Simulation summary

Compound  Symmetry  System  Theory  Remark  Electron work function [eV]
TaNb$_{2}$Co$_{9}$  -  thin film exposing the (0001) face, ~12 Å thick, indexed on the ordered crystal's axes  SCAN+rVV10  -  5.0
TaAu5  P-62m  (10-10) surface, 8.5 Å film  HSE12s  -  5.3
monoclinic ThBrCl  No. 11  two-dimensional structure, 1L  TASK  -  4.6
trigonal YGaI  No. 164  two-dimensional structure, N = 2 layers  optB88-vdW  -  4.1
hexagonal TaCo(10$\bar{1}$0) surface  No. 194  slab thickness = 12.9 Å  DFT (r2SCAN)  -  4.5
tetragonal CaZnGa$_{3}$(1 0 0) surface  No. 119  slab thickness = 8.3 Å  TM  -  3.9
PdGa  P213  (001) surface, 12.2 Å film  DFT (PBEsol)  -  4.5
TiMo4  R-3m  (0001) surface, 9.1 Å film  DFT (PBEsol)  -  4.0
orthorhombic Ni$_{4}$Al(0 0 1) surface  No. 74  slab thickness = 11.9 Å  DFT (r2SCAN)  -  4.3
Ir3Ni  P-6m2  (11-20) surface, 8.1 Å film  r²SCAN+SOC  -  4.9
cubic BaPdSn(1 1 0) surface  No. 198  slab thickness = 10.0 Å  DFT (r2SCAN)  -  2.6
hexagonal Ca$_{2}$Cu$_{3}$Zn(10$\bar{1}$0) surface  No. 194  slab thickness = 4.6 Å  r²SCAN+rVV10  -  2.7
monoclinic Mn$_{2}$Fe$_{3}$Ni$_{2}$(1 0 0) surface  No. 12  slab thickness = 4.9 Å  DFT (r2SCAN)  not the ground state; doubtful  4.4
Ti2Rh6B  Fm-3m  (111) surface, 9.0 Å film  HISS  -  5.2
TiFe2Ga  Fm-3m  (110) surface, 8.1 Å film  DFT (PBEsol)  doubtful  4.6
tetragonal CuIn$_{5}$(1 0 0) surface  No. 140  slab thickness = 7.0 Å  DFT (PBEsol)  -  4.1
orthorhombic SrPd$_{2}$Bi(0 1 0) surface  No. 33  slab thickness = 9.7 Å  MS1  -  3.5
Co2PdNi2  I4/mmm  (110) surface, 3.6 Å film  hybrid DFT (HSE06)  doubtful: the cells may be in different spin or electronic states, so their differences needn't come from the stated change  4.4
orthorhombic Cr$_{6}$Rh$_{5}$Pt(0 0 1) surface  No. 71  slab thickness = 5.6 Å  DFT (PBEsol)  doubtful  4.9
TaNi2Te3  P21/m  sheet, 1 layer  MS1  -  4.6
VSiSb  P4/nmm  (100) surface, 3.5 Å film  DFT (PBEsol)  -  4.4
cubic NaMoF$_{6}$(0 0 1) surface  No. 225  slab thickness = 12.5 Å  SCAN+rVV10  doubtful: the run may have ended in a false, metastable or unconverged electronic or spin state  6.1
tetragonal SrZrPd$_{2}$(1 1 0) surface  No. 123  slab thickness = 9.6 Å  mBEEF  -  2.9
monoclinic ordered Hf$_{0.4}$Zr$_{0.6}$C(1 0 0) surface  No. 12  slab thickness = 9.5 Å  WC  -  3.6
rhombohedral VSnO$_{2}$(11$\bar{2}$0) surface  No. 166  slab thickness = 6.1 Å  hybrid DFT (HSE06)  doubtful  4.1
Nb2MoGa2  P4/mbm  (100) surface, 10.1 Å film  HISS  -  4.4
trigonal MnFeCoNi(11$\bar{2}$0) surface  No. 156  slab thickness = 6.1 Å  DFT (PBEsol)  doubtful: the cells may differ in a second way, such as a distortion that only some of them made, so their differences needn't come from the stated change  4.1
orthorhombic Ra$_{2}$AuO$_{3}$(0 0 1) surface  No. 71  slab thickness = 13.4 Å  MGGAC  -  1.3
tetragonal CaIrSn(1 0 0) surface  No. 129  slab thickness = 6.6 Å  TASK  -  3.0
tetragonal Zr$_{4}$NbN$_{4}$(1 0 0) surface  No. 87  slab thickness = 7.1 Å  r²SCAN+D3(BJ)+SOC  -  2.4
Ru2Co2CuAl5  P4/mmm  (110) surface, 4.2 Å film  DFT (PBEsol)  -  4.8
monoclinic Sr$_{2}$GaSbP(1 0 0) surface  No. 11  slab thickness = 7.0 Å  r²SCAN+SOC  doubtful  2.8